Simulation summary

According to B2GP-PLYP-D3(BJ)//ωB97X-D3(BJ), the gas-phase dissociation Ru(allyl)Cl(CO) → Ru(allyl)(CO) + Cl (remark: not checked against measurements) has a dissociation energy at 0 K of 4.12 eV.
According to DFT (PBEsol), the band of the O-H stretch of weakly hydrogen-bonded OH bonded to Si (one mode per cell) at the reacting site after the step O-H* + SiMe3Cl → O-SiMe2Cl* + CH4 on amorphous SiO2 slab bearing 4.1 OH per square nanometer of surface (simulation cell of 1.5 nm²) (remark: not checked against measurements; one small patch, and a learned potential made the glass; the product may have lower forms) has a surface-normal component of the infrared intensity per cell of 76 km/mol.
At the r2SCAN meta-GGA level, an indium atom occupying a zinc lattice site in wurtzite zinc monoxide [P63mc] (charge +1, atom: O with 3 Zn at 2.00 to 2.02 Å and 1 In at 2.06 Å, 2.1 Å from the defect) shows a ground-state Bader charge of O of -1.26 e and a defect-induced change in the Bader charge on oxygen of 0.01 e.
At the HISS level, interstitial H near the interface of nitrided SiO2 on the polar faces of 4H-SiC (1.1 Å into the amorphous SiO2 from interface 1, the Si face, (0001), of 4H-SiC against nitrided SiO2, bonded to 1 C at charge +2, bonded to 1 Si at charge -1) (remark: one site in one model; includes a wider rearrangement of the stack; the same calculation in HSE06 missed its lab check) shows an effective correlation energy U_eff at charge state +1 of 1.96 eV.
At the HSE06 (partly with r2SCAN force constants) + T-matrix and Boltzmann transport level, a sulfur atom occupying a carbon lattice site in 4H-carborundum (4H, C h-site, charge state 0, isotropic average) (remark: the same calculation in r2SCAN missed its lab check; from a small supercell, whose images affect the defect strongly) shows a lattice thermal conductivity (LTC) with 1 × 10^17 defects/cm^3 at T = 300 K of 471 W/(m K), a lattice component of the thermal conductivity at 300 K with 1 × 10¹⁸ defects per cm³ of 464 W/(m K), a κ_L at 300 K with 1 × 10¹⁹ defects/cm³ of 411 W/(m K), a κ_L at 300 K with 1 × 10²⁰ defects/cm³ of 259 W/(m K) and a κ_ph (T = 300 K, n_def = 1 × 10²¹ cm⁻³) of 119 W/(m K).
At the RPBE + Boltzmann transport with electron-phonon scattering level, half-Heusler MgCuSb [F-43m] (remark: the same calculation in r2SCAN missed its lab check) shows a phonon-limited electrical resistivity at 295 K of 21.2 uOhm cm and an EMFP at 295 K (ρλ product / phonon-limited resistivity) of 19.0 nm.
According to RPBE, an adatom of copper on the C2/m CuAl(11-1) surface with aluminum as the topmost layer (lowest-energy p(1×1) displacement pattern found for the top atoms, Miller indices for β = 125°) (remark: not checked against measurements; another, rearranged cut of this plane is lower; this form of the face wouldn't be stable in equilibrium) has an effective formation energy for the stoichiometric composition of the bulk at 300 °C, relative to that bulk of 0.28 eV.
According to harmonic transition-state theory on optB88-vdW//rev-vdW-DF2, breakdown of Al(CH3)Br already adsorbed on molybdenum (321) into AlBr* and CH3* (remark: the same calculation in rev-vdW-DF2 missed its lab check on barriers; further bonds break past the saddle) has a log10 k_fwd (s⁻¹) at 200 °C of 12.1, a log10 k_fwd (s⁻¹) at 300 °C of 12.2, a log10 k_fwd (s⁻¹) at 400 °C of 12.3 and a log₁₀(k_−1/s⁻¹), reverse step, per site with θ = 1 for each reacting adsorbate, T = 300 °C of 4.3.
According to r2SCAN ΔSCF on HSE06 geometries, a Ga atom (bonded to 3 O at 1.84 to 1.94 Å and 1 N at 1.86 Å; bonded to the added N; 0.2 Å into the amorphous HfO2 from the interface) at an O vacancy with 2 N in place of 2 O beside it (charge +2; 0.8 Å into the amorphous InGaZn4O7 from the interface) in a stack of HfO2 on InGaZn4O7 (both amorphous) (remark: atoms' shifts narrowly missed their lab check; one small model of the interface; includes a wider rearrangement of the stack; atoms move off their sites; includes this model's interface dipole) has a Ga 2p binding energy shift relative to the average inside the defect-free amorphous InGaZn4O7 of -0.12 eV.
At the rev-vdW-DF2 on r2SCAN+rVV10 geometries level, the reaction Si-N + H2 → Si-H + H-N of one molecule with one Si-N bond in amorphous SiBCN with 8% H (modelled as Si28B24N54C8H10) (at one 1.74 Å bond picked as typical, with the attacked Si bonded to 4 N, and the leaving N to 1 B and 2 Si at angles of 116° and 121° to the bond) (remark: the same calculation in r2SCAN+rVV10 missed its lab check on reaction energies; the glass is a bond-switching model; other bonds change too; this glass's gap and easiest reactions may be those of defects; the attacked bond doesn't fully break) shows an energy change on reaction, starting from the free gas and the gas-free glass (negative when favoured) of 1.42 eV.
According to HSE06+D3(BJ)//r2SCAN+rVV10, a 4-atom Ta cluster on bare monoclinic HfO2(-111) (unreacted with the surface) (remark: the same calculation in r2SCAN+rVV10 missed its lab check) has an energy of the heaped or upright form less the flat-lying form of 0.37 eV.
According to HSE06 hybrid DFT, N on O's site in amorphous In-Zn oxide (In:Zn = 1:5) (at an O site originally bonded to Zn at 1.95 Å, Zn at 1.96 Å, Zn at 1.96 Å, Zn at 2.01 Å) (remark: a learned potential made the glass; not checked against measurements, and a related check on crystals missed; one site in one model) has a ΔE_rxn of O vacancy filling (½N2 reference, charge 0 → -1, E_F = E_C, negative when favored) of 0.39 eV and a ΔE_rxn of O vacancy filling (½N2 reference, charge +2 → -1, E_F = E_C, negative when favored) of 1.08 eV.
At the r2SCAN on RPBE geometries level, Fe substituting for Co at the basal ⟨a⟩ edge dislocation in cobalt metal [P63/mmc] (dislocation with 1/3⟨11-20⟩ Burgers vector on the (0001) slip plane, line parallel to ⟨1-100⟩, supercell length 8.7 Å per defect along the line) (remark: this method missed its lab check in other metals; this method wrongly puts fcc cobalt below hcp) shows a binding energy to the dislocation (positive = attractive) of 0.20 eV.
According to ωB97M-V//r2SCAN+rVV10, aniline adsorbed on hydroxylated β-Ga2O3(010), with 5.8 terminal OH and 5.8 bridging OH per nm² (molecular adsorption, coverage 0.73 nm⁻²) (remark: not checked against measurements) has an E_ad (negative values indicate attraction to the surface) of -1.25 eV.
According to scalar-relativistic ωB97M-V, a free pair of neutral magnesium and cesium atoms (lowest state found, referenced to the free atoms) (remark: not checked against measurements) has an interaction energy ΔE_int at 0.2 Å of 11412.1 eV, an interaction energy ΔE_int at 0.25 Å of 7046.7 eV, an interaction energy ΔE_int at 0.3 Å of 4696.0 eV, an interaction energy ΔE_int at 0.35 Å of 3256.5 eV, an interaction energy ΔE_int at 0.4 Å of 2300.1 eV and an interaction energy ΔE_int at 0.45 Å of 1668.8 eV.
At the harmonic transition-state theory on optB88-vdW//rev-vdW-DF2 level, the reaction RuO(cymene)* → Ru(cymene)* + O* on Ru(10-15) (cymene: p-cymene) (remark: the same calculation in rev-vdW-DF2 missed its lab check on barriers; the barrier may be far too high, as the path may not begin at the reactant's lowest pose) shows a log₁₀(k_−1/s⁻¹), reverse step, per site with θ = 1 for each reacting adsorbate, T = 300 °C of 3.9.
According to r2SCAN+rVV10, the band of the S-H stretch of SH2 bonded to Zn (the 3rd highest in wavenumber of 6 such; one mode per cell) on zinc-blende ZnS(110), with one H2S for each top Zn, a third of them split into SH and H (1.2 nm² cell) has a mean internuclear distance r of the bonds taking part in the stretch of 1.368 Å and a Cartesian force constant of the bonded pair projected onto the bond axis of 20.3 eV/Å².
According to PBE0-D3(BJ)/SMD//B3LYP-D4, the cleavage of the Si-O bond in the hydrogen silsesquioxane model cluster SiH2(OH)-OSiH3 by aqueous OH⁻ (3 added explicit waters, c(etchant) = 1 mol/L, along the associative path) (remark: this method missed its lab check; the change with temperature is unreliable) has a log10 of the Eyring rate constant per bond (s⁻¹) at 80 °C and 1 M etchant of 5.5.
According to PBE0-D3(BJ)//ωB97X-D3(BJ), the reaction PbOF(g) + e⁻ → PbF(g) + O⁻(g) (remark: not checked against measurements) has a minimum energy thermochemically required for the reaction at 0 K of 1.33 eV.
At the r2SCAN+rVV10 level, an inhibitor layer of diethyl sulfide (bound by Et2S → C2H5S* + C2H5*) on bare TiN(100) (1.78 nm² cell) (remark: this method missed its lab check on layers' densities and losses; its electronic state is in doubt) shows a reaction energy per added molecule from 2.2 to 2.8 per nm² of -0.38 eV.
According to DFT-LDA, non-polar orthorhombic (Pbcn) HfO2 with In on 6.25% of the cation sites and Ta on 6.25% of the cation sites (stress-free, one quasi-random Hf28In2Ta2O64 cell) (remark: not checked against measurements) has a min(a_pc, b_pc, c_pc) of 4.872 Å, an intermediate pseudo-cubic cell parameter of 5.148 Å and a long-axis lattice parameter of the pseudocubic cell of 5.655 Å.
According to RPBE//r2SCAN+rVV10, the etch step (*Si)2GeF2 + HF(g) + H2O(g) → (*Si)GeF3 + *SiH + H2O(g) (HF breaking the Ge-Si back bond, with H2O as the proton's relay; once the site has reacted with 1 HF) on (100)-(2×1) Si0.5Ge0.5 with one H on each dimer atom (bonded neighbors of one Ge in the initial state: F (1.74 Å), F (1.76 Å), Si (2.39 Å), Si (2.39 Å), lateral cell area 1.22 nm²) (remark: r2SCAN+rVV10 missed its lab check on barriers; a lower path may exist; one random arrangement of the alloy) has an activation barrier relative to the adsorbed state of 1.97 eV, an energy of the TS referenced to the separated reactants of 1.70 eV and a barrier for the reverse step, starting from the adsorbed products of 1.29 eV.
At the RPBE//r2SCAN+rVV10 level, the reaction Ga* + Cl* + CH4(g) → Ga(CH3)* + HCl(g) at a top Ga atom (originally bonded to 3 N and 2 Cl) on GaN(0001), with three Cl for every four top Ga atoms (cell area 1.05 nm²) (remark: not checked against measurements; the polar slab has an unscreened field) shows a reaction energy of ligand uptake of 1.26 eV.
According to DFT-LDA, P42/nmc tetragonal HfO2, Y on 6.25% of cation sites, compensating O vacancies on 1.56% of O sites (zero stress, one Hf30Y2O63 special quasirandom structure (SQS)) (remark: the same calculation in r2SCAN+rVV10 missed its lab check) has a total energy relative to the ferroelectric orthorhombic phase (Pca21) of 25.6 meV per formula unit.